DFT results

Compound  Space group  Functional  Volume [Å³ per atom]
tetragonal Pb3Sn2SeTe4  I4/mmm  HSE  32.6
tetragonal WAgCu  I4mm  GGA-PBEsol  14.5
tetragonal LiTiPtGa  P4/nmm  GGA-PBEsol  14.7
trigonal CaRu2O6  P-31m  r2SCAN+D3(BJ)  12.3
orthorhombic VNbO4  Cmm2  GGA-PBEsol  10.8
rhombohedral Cs3BiTe3  R3m  HSE  50.9
cubic CoMn  Pm-3m  PET-OMat-S (machine-learned potential)  11.6
AgBGeO4  I-4  r²SCAN  12.0